Calculated properties

With r²SCAN, we obtain for the (110) facet of monoclinic Ca2Cu2Si (space group C2/c, no. 15) an adsorption energy of OH calculated with the r²SCAN functional of -2.34 eV, an adsorption energy E_ads of Cl at the r2SCAN level of -3.23 eV and a difference in adsorption energy (Cl minus OH) at the r2SCAN level of -0.894 eV. With r²SCAN, we obtain for the (10-11) facet of rhombohedral Rh3Se8 (space group R-3, no. 148) (slab: large) an adsorption energy of OH calculated with the r²SCAN functional of 0.28 eV, an adsorption energy of OOH calculated with the r²SCAN functional of 3.48 eV and an adsorption energy of OH relative to that of OOH at the r²SCAN level of -3.205 eV. With r²SCAN, we obtain for the (0001) surface of AlB2-type TaB2 (space group P6/mmm) (slab: large) an adsorption energy of OH calculated with the r²SCAN functional of -1.76 eV, an adsorption energy of OOH calculated with the r²SCAN functional of 2.45 eV and an adsorption energy of OH relative to that of OOH at the r²SCAN level of -4.208 eV. Calculations on the (112) facet of tetragonal Pt6SmZr (space group P4/mmm, no. 123) with r²SCAN yield an adsorption energy of OH calculated with the r²SCAN functional of -0.85 eV, an adsorption energy of OOH calculated with the r²SCAN functional of 2.54 eV and an adsorption energy of OH relative to that of OOH at the r²SCAN level of -3.391 eV. Calculations on the (001) facet of tetragonal SiTa2 (space group I4/mcm, no. 140) (slab: large) with r²SCAN yield an adsorption energy of OH calculated with the r²SCAN functional of -2.413 eV. Calculations on the (20-1) facet of monoclinic O4OsRb4 (space group C2/m, no. 12) with r²SCAN yield an adsorption energy of OH calculated with the r²SCAN functional of -0.62 eV, an adsorption energy of OOH calculated with the r²SCAN functional of 2.33 eV and an adsorption energy of OH relative to that of OOH at the r²SCAN level of -2.947 eV. Calculations on the (012) surface of MnCo3B4 (space group Pm) (slab: large) with r²SCAN yield an adsorption energy of OH calculated with the r²SCAN functional of -0.91 eV. Calculations on the (001) facet of tetragonal AsPt3Tl (space group P4mm, no. 99) with r²SCAN yield an adsorption energy of OH calculated with the r²SCAN functional of 0.58 eV, an adsorption energy of OOH calculated with the r²SCAN functional of 3.86 eV and an adsorption energy of OH relative to that of OOH at the r²SCAN level of -3.281 eV.